Calculated properties

formula, space group, system, method, remark, orientationally averaged effective hole mass (harmonic average) [mₑ]
delafossite ScCuO2, "R-3m, #166", "(11-20) biaxial strain, ε∥ = +4.5%, ε⊥ = 0", r2SCAN, doubtful, 1.164
tetragonal SiS2, "I-42d, #122", external pressure of 6 GPa, LDA, -, 0.933
YSc2InN4, Cm, -, SOGGA11, -, 0.675
orthorhombic SrS3, "Aea2, #41", (001) plane strained biaxially by +2.4%, vdW-DF3-opt1, -, 0.738